{"compound": "zinc-blende GaP", "system": "uniaxial [110] strain of +2%", "method": "DFT-PBEsol", "direction-averaged hole mass m_h (harmonic mean) [m0]": 0.206, "total energy per atom referenced to zero strain [meV per atom]": 3.301, "tension-positive uniaxial stress [GPa]": 2.636, "experimental value": "unstrained GaP (zincblende, F-43m): hole mass 0.5 m_e (300 K)"}
{"compound": "trigonal Cd3Be3SSe5", "space_group": "P3m1, no. 156", "system": "biaxially strained by -1.5% in the (0001) plane", "method": "PBEsol+D3", "direction-averaged hole mass m_h (harmonic mean) [m0]": 0.387}
{"compound": "monoclinic Ga3P2N", "space_group": "Cc, no. 9", "system": "uniaxial [100] strain of +2%", "method": "DFT-PBEsol", "direction-averaged hole mass m_h (harmonic mean) [m0]": 0.241, "total energy per atom referenced to zero strain [meV per atom]": 3.369, "tension-positive uniaxial stress [GPa]": 3.285}
{"compound": "monoclinic InGaAl2O6", "space_group": "Cm, no. 8", "system": "biaxially strained by +1% in the (001) plane, cell otherwise fixed", "method": "DFT-PBE", "direction-averaged hole mass m_h (harmonic mean) [m0]": 5.454, "total energy per atom referenced to zero strain [meV per atom]": 1.820, "average in-plane stress (tensile positive) [GPa]": 2.983}
{"compound": "orthorhombic SnTiSi2O8", "space_group": "Cmmm, no. 65", "method": "DFT-PBEsol", "direction-averaged hole mass m_h (harmonic mean) [m0]": 1.521}
{"compound": "Ca2TiZrO6", "space_group": "P4/mmm", "system": "at 2 GPa", "method": "DFT (r2SCAN)", "remark": "doubtful", "direction-averaged hole mass m_h (harmonic mean) [m0]": 1.316}
{"compound": "In2GaAlO6", "space_group": "P-6m2", "system": "+2.4% uniaxial strain along [0001]", "method": "optB88-vdW", "direction-averaged hole mass m_h (harmonic mean) [m0]": 2.005}
{"compound": "cubic BaZrO3", "system": "uniaxial [111] strain of -2.4%", "method": "DFT-PBEsol", "direction-averaged hole mass m_h (harmonic mean) [m0]": 1.186, "total energy per atom referenced to zero strain [meV per atom]": 6.237, "tension-positive uniaxial stress [GPa]": -5.515}